First-principles data

[PBE+D3(BJ)] Sb2Se3 [Pnma] (remark: doubtful: the k-points may have missed a band edge, or a crossing of bands): electron band mass = 0.50 m_e [experiment: electron mass 2.2 m_e]
[PBE+D3(BJ)] In3GaSe3S [Pm]: electron band mass = 0.09 m_e
[LDA] monoclinic indium gallium aluminum antimonide InGa₂AlSb₄ [#8] (remark: doubtful: the gap is so narrow that the bands may be inverted): electron band mass = 0.02 m_e
[PBEsol] triclinic barium strontium tin oxide Ba₃SrSn₄O₈ [#1]: electron band mass = 0.67 m_e